Calculations on the band of the antisymmetric deformation of CH3 bonded to Si (6 modes per cell) at the reacting site before the step O-SiMe3* + [AlMe2(OiPr)]2 → O-Al2Me3(OiPr)2* + SiMe4 (earlier: SiMe3(NMe2) binds at O-H and loses NMe2 as HNMe2) on α-cristobalite SiO₂(101) surface with 4.9 single silanol groups per nm² (1.6 nm² cell) with PBEsol (remark: such values missed their lab check in r2SCAN+rVV10) yield a harmonic wavenumber (intensity-weighted mean) of 1388 cm-1.
With HSE06 at r2SCAN's lattice, we obtain for the complex formed by interstitial carbon and interstitial oxygen in 4H-silicon carbide (4H polytype, charge -2, C1 symmetry, local vibrational mode: the 3rd highest of 4 found about its light atoms, mainly a stretch of C-O) (remark: may lie within the host's longitudinal optical band) a harmonic wavenumber of 1038 cm-1.
With r2SCAN, we obtain for the complex formed by a hafnium atom occupying an yttrium lattice site and interstitial oxygen in C-type yttria (charge +1, C1 symmetry, local vibrational mode: the only one, mainly a stretch of O-O) (remark: its lab check passed, but had no case like this) a harmonic wavenumber of 915 cm-1, a harmonic wavenumber (¹⁸O in place of ¹⁶O at the defect's O) of 891 cm-1 and a harmonic wavenumber (¹⁸O in place of ¹⁶O at an O 1.48 Å from the defect's O) of 888 cm-1.
With r2SCAN, we obtain for the complex formed by a phosphorus atom occupying a nitrogen lattice site and interstitial fluorine in wurtzite gallium(III) nitride [P6₃mc] (charge -1, Cs symmetry, local vibrational mode: the highest of 9, mostly of atoms other than the defect's F) (remark: the structure may be metastable in r2SCAN) a harmonic wavenumber of 809 cm-1.
With rev-vdW-DF2, we obtain for the band of the antisymmetric La-O stretch of O bonded to three La and Si (2 modes per cell) at the reacting site after the step SiMe3(NMe2) → SiMe3* + NMe2* on bare (0001) surface of hexagonal La₂O₃ (1.2 nm² cell) (remark: such values missed their lab check in r2SCAN+rVV10; the product may have lower forms; less sure, as it couples to atoms that were held) a harmonic wavenumber (intensity-weighted mean) of 336 cm-1.
With RPBE, we obtain for the complex formed by a selenium atom occupying a sulfur lattice site and interstitial hydrogen in 2H-molybdenum disulphide (2H polytype, at the measured lattice, charge +1, C3v symmetry, local vibrational mode: the 2nd highest of 2, a bend or wag of H across its bond to S, 2-fold degenerate) a harmonic wavenumber of 521 cm-1.
Calculations on the band of the scissor of NH2 bonded to Si (one mode per cell) at the reacting site after the step N-Hf(NH2)(NMe2)2* + NH3 → N-Hf(NH2)2(NMe2)* + HNMe2 (earlier: Hf(NMe2)4 binds at N-H and loses NMe2 as HNMe2, then NH3 replaces the grafted group's NMe2 with NH2, releasing HNMe2) on β-Si3N4(0001) with 6.0 NH2 and 6.0 NH per nm² (1.5 nm² cell) with r2SCAN+rVV10 (remark: such values missed their lab check in r2SCAN+rVV10; the product may have lower forms) yield a harmonic wavenumber of 1546 cm-1 and a harmonic wavenumber with D in place of H of 1154 cm-1.
Calculations on the band of the skeletal bend at C bonded to two C and N (mixed with the skeletal bend at CH bonded to two C; skeletal bend at Hf bonded to N and six O; the 3rd highest in wavenumber of 3 such; one mode per cell) at the reacting site after the step OH* + aniline → NHPh* + H2O on hydroxylated (1̄11)-oriented monoclinic HfO₂ surface with 2.3 × 10¹⁴ terminal and 2.3 × 10¹⁴ bridging OH per cm² (1.3 nm² cell) with rev-vdW-DF2 (remark: such values missed their lab check in r2SCAN+rVV10; the product may have lower forms) yield a harmonic wavenumber of 478 cm-1.
With r2SCAN, we obtain for the complex formed by an aluminum atom occupying a zinc lattice site and the zinc vacancy in zinc-blende ZnS (charge -1, Cs symmetry, local vibrational mode: the 4th highest of 5 found about its light atoms, mostly of atoms other than the defect's Al, in a phonon gap) (remark: its lab check passed, but had no case like this; the defect has a further local mode, which wasn't calculated) a harmonic wavenumber of 254 cm-1 and a harmonic wavenumber (³⁴S in place of ³²S at an S 2.21 Å from the defect's Al) of 252 cm-1.
With RPBE at r2SCAN's lattice, we obtain for a lithium atom occupying a zinc lattice site in zincite (zinc(II) oxide) (charge -1, C3v symmetry, local vibrational mode: the highest of 2, 2-fold degenerate, in a phonon gap) (remark: its lab check passed, but had no case like this) a harmonic wavenumber of 353 cm-1.
With r2SCAN+rVV10, we obtain for a loss peak (mostly the O-H stretch of hydrogen-bonded OH bonded to two Zn) in the infrared difference spectrum (after less before, reacting groups only, field normal to the surface, 20 cm-1 line width) of the step O-H* + O-SiH2(NHtBu)* → (O)2SiH2* + tBuNH2 (earlier: SiH2(NHtBu)2 binds at O-H and loses NHtBu as tBuNH2) on a-InGaZnO₄ surface at a coverage of 6.9 OH/nm² (1.2 nm² cell) (remark: such values missed their lab check in r2SCAN+rVV10; one small patch, and a learned potential made the glass; the product may have lower forms) a harmonic wavenumber of 3670 cm-1.
With HSE06 at r2SCAN's lattice, we obtain for the complex formed by an oxygen atom occupying a phosphorus lattice site and a silicon atom occupying an indium lattice site in zinc-blende indium(III) phosphide (charge +2, Cs symmetry, local vibrational mode: the 3rd highest of 7 found about its light atoms) (remark: the defect has a further local mode, which wasn't calculated) a harmonic wavenumber (64-site cell, one k-point) of 407 cm-1.
Calculations on the band of the bend of CH bonded to two C and Ru (mixed with the C-C stretch of CH bonded to two C and Ru; the highest in wavenumber of 6 such; 2 modes per cell) at the reacting site before the step C5H5* → C5H4* + H* (earlier: Cp is adsorbed alone) on bare ruthenium (0001) substrate (1.0 nm² cell) with PBEsol (remark: such values missed their lab check in r2SCAN+rVV10) yield a harmonic wavenumber (intensity-weighted mean) of 1319 cm-1.
With r2SCAN, we obtain for Be on Ga's site next to a vacancy of As in CuAu-I ordered InGaAs2 [P-4m2] (In and Ga in alternate (001) planes (the real alloy is mostly random), charge +2, Cs symmetry, local vibrational mode: the highest of 3, mainly a stretch of As-Be) a harmonic wavenumber of 541 cm-1 and a harmonic wavenumber (64-site cell, one k-point) of 540 cm-1.
With r2SCAN, we obtain for S on O's site next to Zn on Ga's site in beta-Ga2O3 [C2/m] (charge +3, at a 6-fold site of Ga and a 4-fold site of O, C1 but nearly Cs symmetry, local vibrational mode: the highest of 2) (remark: its lab check passed, but had no case like this) a harmonic wavenumber of 906 cm-1 and a harmonic wavenumber (³⁴S in place of ³²S at the defect's S) of 900 cm-1.
Calculations on the band of the W-O stretch of O bonded to Hf and three W (mixed with the Hf-O stretch of O bonded to Hf and three W; Hf-O stretch of O bonded to Hf and two W; the highest in wavenumber of 3 such; one mode per cell) at the reacting site after the step HfCl4 → HfCl3* + Cl* on W(110) with 0.5 ML O in threefold hollows, (2×1) (1.1 nm² cell) with r2SCAN+rVV10 (remark: such values missed their lab check in r2SCAN+rVV10; the product may have lower forms) yield a harmonic wavenumber of 563 cm-1.